## clean copper (111) surface, reaction Hf(NMe2)4 → Hf(NMe2)3* + NMe2* (Hf(NMe2)4 = tetrakis(dimethylamido)hafnium) at a full inhibitor layer of 1,3-dimethylimidazol-2-ylidene (bound by IMe → C5H7N2* + ½ H2; 3.4 per nm²), less one molecule per cell,, 1.48 nm² cell
r2SCAN+rVV10 results
remark: the inhibitors move aside, over an unknown barrier
Bader net atomic charge of the reacting Cu at the saddle point: 0.18 e
Bader net atomic charge of the reacting Hf at the saddle point: 2.35 e
Bader net atomic charge of the reacting N at the saddle point: -1.10 e